DFT results

compound & space group & system & theory & remark & result \\
\hline
Cr on Mo's site beside an adatom of H in free-standing monolayer 2H-MoSe2 & - & - & HSE06 & the same atoms are lower as another defect; such sites, shapes and spins missed their lab check & Bader charge of the Cr atom in charge state 0 1.06 e; nearest-neighbour H–Se distance in charge state 0 1.49 angstrom; H height above the top atomic layer in charge state 0 1.17 angstrom; Bader charge of the H atom in charge state 0 -0.08 e; nearest-neighbour Cr–Se distance in charge state -1 2.40 angstrom; Bader charge of the Cr atom in charge state -1 1.08 e \\
Pb2ZrTiO6 & R3m & Cr on Pb's site, on the 3a site with 9 O neighbours at a mean 2.77 Å & r2SCAN & - & Bader charge on Cr for defect charge state q = +4 2.23 e; Bader charge on Cr for defect charge state q = +3 2.10 e; Bader charge on Cr for defect charge state q = +1 1.79 e; Bader charge on Cr for defect charge state q = 0 1.39 e; Bader charge on Cr for defect charge state q = -1 1.35 e \\
ordered In$_{0.5}$Al$_{0.5}$P & P$\bar{4}$m2 & interstitial chromium atom & r2SCAN & - & Bader charge on Cr for defect charge state q = +2 0.94 e; Bader charge on Cr for defect charge state q = +1 0.77 e \\